* BaPtO3 (space group P63mc): evGW0@r²SCAN calculated band gap 4.25 eV
* InGeCrF6 (space group P3), [11-20] axis strained uniaxially by +0.75%: TPSSh calculated band gap 2.94 eV
* Pb6ZnTe7 (space group I4/mmm): HISS+SOC calculated smallest valence-to-conduction band gap at the same k-point 0.487 eV
* TlHSnF6 (space group P1): SevenNet-0 (machine-learned potential) bulk modulus B 9 GPa
* Pb2Zn3Se4Te (space group R3m): optB88-vdW calculated band gap 0.15 eV
* Pt2CuAl5 (space group Pm): DFT-r2SCAN atomic volume 14.6 Å^3/atom
* LaPdGa2Si (space group Imm2): DFT-PBEsol atomic volume 18.5 Å^3/atom
* Y5InN6 (space group P2/m), +0.8% (010) biaxial strain: PET-OMat-S (machine-learned potential) atomic volume 14.6 Å^3/atom
* Mg3NiO4 (space group Pm-3m), [110] axis strained uniaxially by +3%: DFT-HSE06 calculated band gap 4.99 eV
* GaAl3AsSb3 (space group R3m), -3% uniaxial strain along [1-100]: PBEsol0 calculated smallest valence-to-conduction band gap at the same k-point 1.385 eV
* MgSiO3 (space group C2/m): DD-RSH-CAM calculated band gap 8.92 eV [expt.: MgSiO3 (enstatite, Pbca): band gap = 8.8 eV (300 K, normal-incidence specular reflectance)]
* Al5N2P3 (space group R3m), uniaxial strain ∥ [11-20]: -2.4%, transverse dimensions constant: PET-OMAD-S (machine-learned potential) energy difference ΔE with respect to the unstrained lattice 4.613 meV atom⁻¹, stress along the uniaxial loading direction (positive for tension) -3.926 GPa